First-principles data

Task: estimate the HSE06 hybrid DFT result for the (100) surface of La3Co2Si2N3 in I4/mmm (3.8 Å film) (remark: doubtful: it includes the strain energy of another functional's geometry).
Answer: surface formation energy 1.43 J m-2

Q: What does HSE06 hybrid DFT give for a substitutional Cr impurity at the Cd site (Cr_Cd) in As2Cd in I4_122 (1 in 16)?
A: The calculated maximum bandgap in the neighbourhood of the Fermi energy is 0.806 eV, the calculated HOMO-LUMO gap is 0.806 eV, the cell spin magnetic moment is 4 μB and the maximum local spin moment is 3.808 μB.
Experimentally, undoped As2Cd (I4122) has a band gap of 1.0 eV (approximate value, crystalline).

Task: estimate the r2SCAN meta-GGA result for Bi2InPd4Sb in Imm2.
Answer: D(E) averaged from about 0.4 eV below to about 0.4 eV above EF 0.447 states/eV per atom, VRH shear modulus G 26.21 GPa, polycrystalline Young's modulus (Hill) 72.57 GPa, ΔE_mix vs. Imm2 InPd4Sb3 and Imm2 InPd4Bi3 0.696 meV/atom, isotropic Poisson ratio (VRH) 0.384 and polycrystalline longitudinal sound velocity 3.647 km s⁻¹

Q: What does rMS-RPBEl give for AuTa8 in I4/mmm?
A: The D(E) averaged from about 0.2 eV below to about 0.2 eV above EF is 0.741 states/eV per atom.

Task: estimate the PET-OMAD-S (machine-learned potential) result for Ag2Au3(110) in P4/m (18.0 Å film).
Answer: surface formation energy 1.27 J m-2

Task: estimate the optB88-vdW result for orthorhombic InLiS2(100) (3.4 Å film).
Answer: calculated Eg^dir 2.399 eV
In experiments on bulk InLiS2 (Pna21), the band gap is 3.54 eV (single crystal).

Task: estimate the SG4 result for a neutral Mo antisite on the Se site (Mo_Se) (site 4 of 4) in Mo2Se8TiW in Imm2 (24-atom cell, from the pure elements) (remark: doubtful: it includes the strain energy of another functional's geometry).
Answer: energy of formation 3.90 eV

Q: What does r2SCAN meta-GGA give for As2C2TiV3 in Cm?
A: The density is 6.422 g/cc, the mean distance to the closest neighbouring atom is 2.196 Å and the As–neighbour distance averaged over the 6 closest atoms is 2.549 Å.